DFT results

With r2SCAN+rVV10, we obtain for the etch step (*O)3SiF + ClF3(g) → (*O)2SiF2 + *OClF2 (ClF3 breaking the Si-O back bond) on α-cristobalite SiO2(101) with 4.9 F per nm² (1.63 nm² cell) (remark: so low a frequency is only rough) a lower bound on the transition state's imaginary frequency of 42 cm-1. With r2SCAN+rVV10, we obtain for the reaction GeH3SiH3(g) + H* → SiH3* + GeH4(g) (exchange with a surface group; the molecule's Si atom gives one of its own H atoms to the leaving group, and takes the surface's) at a surface Si atom on H:Si(110) surface (cell area 1.25 nm²) (remark: so low a frequency is only rough) a lower bound on the transition state's imaginary frequency of 65 cm-1.